Computed values

Compound & Case & Theory & Work function [eV] \\
\hline
arsenopyrite-type RhP$_{2}$ & (010) slab, outermost layer P, subsurface Rh & r2SCAN & 5.16 \\